Computed values

We ran DFT-r2SCAN on a neutral Fe-on-Pd antisite in VFePtPd (space group I-4m2) (32-atom cell) (remark: doubtful) and found that its near-Fermi-level density of states (DOS, window half-width ≈ 0.4 eV) is 0.707 states/eV per atom, its electron spin polarization in an energy window around E_F is -59.55 %, its total magnetization of the cell is 11.8 Bohr magnetons and its maximum local spin moment is 3.130 Bohr magnetons.

When the neutral point defect V_P (site 1 of 2) in ordered Rb0.5Na0.5MgP (space group P4mm) (24-atom supercell) is calculated with DD-RSH-CAM, the calculated electronic gap between occupied and empty levels is 0.000 eV.